Calculated properties

Task: estimate the GGA-PBEsol result for Al<sub>6</sub>CuLa<sub>2</sub>Si<sub>4</sub> [R-3m, no. 166].
Answer: DOS near E<sub>F</sub> (about ±0.4 eV) 0.304 states/eV per atom

Task: estimate the r²SCAN result for a neutral Al vacancy (VAl) (next to 4 As) in Al<sub>6</sub>PAs<sub>5</sub> [C222, no. 21] (48-atom supercell, referenced to the pure elements).
Answer: defect formation energy 4.6 eV